First-principles data

When AlMe2(OiPr) adsorbed on bare amorphous InGaZnO4 (molecular adsorption, coverage 0.86 nm⁻²) is calculated with HSE06-D3//r2SCAN+rVV10 (remark: not checked against measurements; one small patch, and a learned potential made the glass; counts from the monomer, though the vapour can be largely dimers), the adsorption energy, defined as E(adsorbate/surface) − E(surface) − E(free adsorbate) is -3.41 eV. We ran HSE on W on Ga's site with added H near the interface of amorphous SiO2 on amorphous InGaZnO4 (model 2) (2.5 Å into the amorphous InGaZnO4 from interface 1) (remark: one site in one model; the passivant doesn't stay bonded at the defect; its depth differs with its charge) and found that its integrated spin density in charge state +4 is 0.00 μB. We ran r2SCAN ΔSCF on r2SCAN+rVV10 geometries on a Cl atom (in Cl3Hf; bonded to Hf; accepting an H bond from O) of the adsorbed product of the step O-H* + HfCl4 → O-HfCl3* + HCl on hydroxylated bixbyite Y2O3(111), with 3.1 bridging OH per nm² (coverage 0.52 per nm²) (remark: its lab check passed, but had no case like this; the product may have lower forms) and found that its Cl 2p3/2 core-level binding energy (CLBE, from the surface's pre-adsorption vacuum level, aligned to one measured peak) is 203.01 eV. When an O atom (bonded to 1 In, 1 Ga and 1 Zn; 3.72 Å from the defect) at an O vacancy (charge +2; the missing O was bonded to 2 In and 2 Zn; nearest metals Zn at 1.8 Å, Zn at 2.1 Å, In at 2.3 Å, In at 2.7 Å and Ga at 3.3 Å) in amorphous mixed oxide of indium, gallium and zinc in the atomic proportions 2:1:1 is calculated with r²SCAN (remark: such values missed their lab check; a learned potential made the glass; includes a lasting rearrangement of the glass), the NQCC C_Q for ¹⁷O is 5.06 MHz and the quadrupolar asymmetry parameter ηQ is 0.48. When zinc- and zirconium-codoped wurtzite AlN, with 8.33% and 8.33% of cation sites occupied, respectively (film orientation (0001), -1% biaxial strain, Al40Zn4Zr4N48 simulation cell, one quasi-random structure) is calculated with DFT-LDA (remark: the same calculation in r2SCAN+rVV10 missed its lab check), the basal-plane high-frequency permittivity ε∞,11, 3 ∥ c is 5.03 and the ε∞,∥ is 5.37. When polar Pca2₁ HfO2 with cation-site fractions of 6.25% In and 6.25% Ta (stress-free, single Hf28In2Ta2O64 special quasirandom structure, collective polarization reversal through the Pbcm intermediate with oxygen crossing the cation planes) is calculated with HSE06 on r2SCAN+rVV10 geometries, the computed E_gap (at the transition state) is 5.33 eV. We ran r2SCAN+rVV10 on interstitial H in the +1 charge state bonded to N at a (21-30) 180° domain wall in wurtzite-phase GaN (IDB* with kinks 2.5 u.c. apart, migration step = shift of the existing kinks, q = +1, A_wall = 87 Å² per defect) and found that its d_min(H) at the lowest-energy domain-wall site is 1.02 Å, its Bader atomic charge of H in the minimum-energy configuration at the domain wall is 0.30 e, its shortest H bond length in the preferred domain is 1.01 Å and its net Bader charge of H in the lower-energy domain is 0.25 e. We ran rev-vdW-DF2 on the reaction Ni(tmeda)Cl2* + H* → Ni(tmeda)Cl* + HCl* on Ni-terminated δ-Ni2Si(100) (axes b < a < c) (tmeda: tetramethylethylenediamine) (remark: this method missed its lab check; only an estimate, as no saddle converged) and found that its activation energy Ea (reference: reactants adsorbed separately) is 1.07 eV. When the aqueous [SiF3(OH)2]⁻ ion (singlet, trigonal-bipyramidal structure) is calculated with ωB97M-V/SMD//B3LYP-D4 with 12 explicit outer waters, the summed IAO partial charge of the outer waters is -0.14 e. We ran optB88-vdW//rev-vdW-DF2 on SiH3 adlayer on Si-terminated CoSi2(111) (slab cell with a surface area of 1.12 nm²) (remark: not checked against measurements) and found that its average formation energy per adsorbed species at 0.9 per square nanometre, relative to SiH4 and H2 in the gas phase is -0.81 eV, its average formation energy per adsorbed species at 1.8 per square nanometre, relative to SiH4 and H2 in the gas phase is -0.82 eV, its average formation energy per adsorbed species at 2.7 per square nanometre, relative to SiH4 and H2 in the gas phase is -0.76 eV, its average formation energy per adsorbed species at 3.6 per square nanometre, relative to SiH4 and H2 in the gas phase is -0.71 eV, its average formation energy per adsorbed species at 4.5 per square nanometre, relative to SiH4 and H2 in the gas phase is -0.68 eV and its average formation energy per adsorbed species at 5.4 per square nanometre, relative to SiH4 and H2 in the gas phase is -0.60 eV. We ran rev-vdW-DF2 on AlCl3 adsorbed on Mo(321) (remark: this method missed its lab check; some starts fell apart, so it may be short-lived) and found that its energy of adsorption (negative = exothermic) is -3.52 eV and its energy of formation from Al(s), HCl(g) and H2(g) is -6.53 eV. When the gas-phase ion-pair formation e⁻ + SnH3(iPr) → SnH2(iPr)⁺ + H⁻ + e⁻ is calculated with ωB97M-V//ωB97X-D3(BJ) (remark: not checked against measurements), the thermochemical threshold at 0 K is 9.34 eV. We ran r²SCAN on C_i at the asymmetric 70° GB (10 -6 -4 1)/(8 -6 -2 -9), hcp Ru (number 9 of 94 candidate sites, most stable first, ranked by a machine-learned force field, solute areal density 0.99 nm⁻²) and found that its nearest-neighbour C–Ru spacing (minimum) is 2.00 Å, its net Bader charge of the C solute atom is -0.80 e and its Voronoi atomic volume at the carbon solute is 10.1 Å³. We ran RPBE//rev-vdW-DF2 on the reaction CH2* + O* → CH* + OH* on Cu(111) and found that its activation energy Ea (reference: reactants adsorbed separately) is 1.01 eV. We ran ωB97X-D3(BJ) on gaseous NbF4⁺ (singlet, cation of: niobium tetrafluoride) and found that its Hirshfeld atomic charge of Nb is 1.46 e and its Hirshfeld net atomic charge on each fluorine is -0.12 e. When the reaction N-H* + AlEt3 → N-AlEt2* + C2H6 (first ligand exchange) on β-Si3N4(0001), surface coverage 6.0 NH2 nm⁻² and 6.0 NH nm⁻² (in-plane supercell area 1.50 nm²) is calculated with r2SCAN+rVV10, the transition-state interatomic distance of the H–C bond made in the reaction is 1.45 Å, the transition-state interatomic distance of the Al–N bond made in the reaction is 1.92 Å, the TS bond length of the N–H bond that is cleaved is 1.34 Å, the TS bond length of the Al–C bond that is cleaved is 2.17 Å and the lower limit of the transition-state imaginary frequency is 1387 1/cm. We ran transition-state theory on HSE06-D3(BJ)//r2SCAN+rVV10 with a ωB97M-V cluster correction on the reaction GeCl4(g) → GeCl3* + Cl* (dissociative adsorption) at two bonded surface atoms (bare Si and bare Si) on otherwise H-terminated Si(110) (in-plane supercell area 1.25 nm²) (remark: r2SCAN+rVV10 missed its lab check on barriers) and found that its log10 of the number of barrier crossings per second per free site from the gas at 1 Torr, 400 °C is 3.3, its log10 of the number of barrier crossings per second per free site from the gas at 1 Torr, 600 °C is 3.0, its log10 of the number of barrier crossings per second per free site from the gas at 1 Torr, 800 °C is 2.8, its log10 of the number of barrier crossings per second per free site from the gas at 1 Torr, 1000 °C is 2.7, its log k (base 10, s⁻¹) referenced to the adsorbed state, T = 400 °C is 10.9 and its log k (base 10, s⁻¹) referenced to the adsorbed state, T = 600 °C is 11.2. We ran LAK + Boltzmann transport with a constant relaxation time on tetragonal Cu2TlTe2 (#139) (r2SCAN-optimized geometry) (remark: the same calculation in r2SCAN missed its lab check on Hall coefficients for a constant mean free path; the mean Hall coefficient's sign depends on the scattering that is assumed; so anisotropic that a polycrystal's value can lie far from the mean) and found that its ordinary low-field Hall coefficient RH for B ∥ a at 295 K (negative for electrons) is -3.03 ×10⁻¹⁰ m³/C, its RH (ordinary, B → 0, B ∥ c, T = 295 K, negative if electron-like) is 2.61 ×10⁻¹⁰ m³/C and its low-field ordinary Hall constant at 295 K, averaged over field directions (positive if hole-like) is -1.15 ×10⁻¹⁰ m³/C. We ran HSE06 + Boltzmann transport with a constant mean free path on C14 Laves phase Cu3Mg2Si (r2SCAN-optimized geometry) (remark: not checked against measurements) and found that its orbital MR (B ⊥ I, Bλ = 100 T nm, three-axis average) is 2.1 %, its orbital MR (B ⊥ I, Bλ = 1000 T nm, three-axis average) is 50 %, its orbital Δρ/ρ (B ∥ I, three-axis average, Bℓ = 100 T nm) is 0.75 % and its orbital Δρ/ρ (B ∥ I, three-axis average, Bℓ = 1000 T nm) is 19 %. We ran r²SCAN on cubic AlNi (#221) (under uniaxial strain perpendicular to (100), in-plane lattice parameters fixed) (remark: run without spin, though a magnetic state lies lower at the highest stress) and found that its relative change in volume ΔV/V0 under 18% tensile strain is 18.0 %. We ran r2SCAN+rVV10 on the band of the wag of H bonded to two Ga (one mode per cell) at the reacting site after the step H2O(g) → OH* + H* (at an adatom and the nearest rest atom (bare Ga and bare Ga)) on clean GaN(0001)-2×2 with Ga adatoms (1.0 nm² per periodic cell) (remark: not checked against measurements; the product may have lower forms) and found that its IR intensity per cell with the field normal to the surface is 0.0 km/mol. When a Cl atom (in Cl3GaHHfO2; bonded to Hf; one of 3 alike) of the adsorbed product of the step Ga-O-H* + HfCl4 → Ga-O-HfCl3* + HCl (earlier: GaMe3 binds at O-H and loses Me as CH4, then H2O replaces the grafted group's Me with OH, releasing CH4 (twice)) on (101)-oriented α-cristobalite SiO2 with a single-silanol surface concentration of 4.9 × 10¹⁴ cm⁻² (adsorbed at an areal density of 0.61/nm²) is calculated with r2SCAN+rVV10 (remark: the product may have lower forms), the bonded Cl–Hf distance is 2.37 Å and the height above the topmost non-hydrogen atom of the adsorbate-free surface is 1.1 Å. When (cyclopentadienyl)tris(dimethylamido)hafnium adsorbed on a full inhibitor layer of 3-hexyne (bound by hexyne + H* → C6H11*; 2.5 per nm²) on a-HfO2 with a surface OH coverage of 6.7 per nm² (1.19 nm² supercell, gas pressure 10 Pa) is calculated with transition-state theory on optB88-vdW//r2SCAN+rVV10 (remark: not checked against measurements; one patch of a glass that a learned potential made; with estimated vibrations), the base-10 logarithm of the equilibrium fractional coverage of the intact adsorbate at 250 °C, without reactions is -6.3. When the reaction Si-O + HF → Si-F + H-O of one molecule with one Si-O bond in amorphous Si42C10O64 cell representing H-free SiOC with 9 at.% C (minimum from a search over such bonds) is calculated with rev-vdW-DF2 on r2SCAN+rVV10 geometries (remark: the same calculation in r2SCAN+rVV10 missed its lab check on reaction energies; the glass is a bond-switching model), the overall reaction energy from the free gas molecule and guest-free glass to the product (negative if downhill) is -1.45 eV.